First-principles data

DFT-HSE06 run on bixbyite In2O3 (Ia-3, #206), Sc_In defect, lowest-energy structure taken separately for each charge (remark: the supercell may bias an open shell's anisotropy; it may have changed its form; not checked against measurements) finished: defect level (+1/0) above Ev with +2% biaxial strain in the (001) plane, in the energetically preferred orientation = 0.249 eV
DFT-HSE06 run on diamond (C), Ir_C defect, lowest-energy structure taken separately for each charge (remark: it may have changed its form) finished: defect level (0/-1) above Ev with +2% biaxial strain in the (001) plane, in the energetically preferred orientation = 3.940 eV
DFT-HSE06 run on 3C-CSi (F-43m, #216), V_Si defect, lowest-energy structure taken separately for each charge (remark: the same atoms are lower as another defect; the spin is unsure; a charge isn't stable at this strain; not checked against measurements) finished: defect level (+1/0) above Ev with +2% biaxial strain in the (001) plane, in the energetically preferred orientation = -0.082 eV
DFT-HSE06 run on cubic magnesium oxide (MgO) (Fm-3m, #225), B_Mg–V_Mg center, lowest-energy structure taken separately for each charge (remark: the supercell may bias an open shell's anisotropy; a charge isn't stable at this strain; not checked against measurements) finished: defect level (0/-1) above Ev with +2% biaxial strain in the (001) plane, in the energetically preferred orientation = 0.585 eV